Calculated properties

SCAN run on La2Rh2B2CN (P4mm), 1:1 superlattice finished: calculated energy band gap = 0.00 eV
vdW-DF-cx run on ScSbIn2O6 (R3), 1:1 superlattice finished: atomic volume = 13.3 Å³/atom
mBEEF run on niobium molybdenum arsenide (NbMoAs4) (P2/m), 1:1 superlattice finished: DOS within ~0.4 eV of E_F = 0.344 states/eV per atom
DFT-r2SCAN run on C15 TiCo2 (Fd-3m) finished: cell parameter a = 6.578 Å, density ρ = 7.734 g/cc, average distance from each atom to its closest neighbor = 2.460 Å, average distance from Ti to its 16 nearest neighbors = 2.757 Å; vs experiment: a = 6.706 Å (TiCo2(c), cubic)
DFT-r2SCAN run on cesium zinc phosphide (CsZnP) (P63/mmc) finished: atomic volume = 28.2 Å³/atom
BEEF-vdW run on Co2PtPdCuSi (Pmm2), 1:1 superlattice finished: magnetic moment = 0.45 μB per atom
PBEsol0 run on cubic antiperovskite Sr3SnO finished: atomic volume = 26.4 Å³/atom
DFT-r2SCAN run on NbNiPt (Pmmm), 1 + 1 superlattice finished: average distance from Ni to its 12 nearest neighbors = 2.713 Å
HSE03 run on neptunyl(VI) fluoride, 2D slab, two monolayers in the same orientation, oxygen above fluorine finished: ionisation energy = 9.44 eV
DFT-r2SCAN run on cadmium nickel tin nitride (CdNiSn2N4) (P2221), 2:2 superlattice finished: DOS within ~0.4 eV of E_F = 0.095 states/eV per atom, spin polarization P close to the Fermi level = -53.68 %, largest atomic spin magnetic moment = 1.569 Bohr magnetons
DFT-PBEsol run on intermetallic TaNbFe2Ni4 (P4/mmm), 1:1 superlattice finished: ΔE_f = -0.24 eV per atom
DFT-r2SCAN run on In2AsP (Cm) finished: atomic volume = 27.1 Å³/atom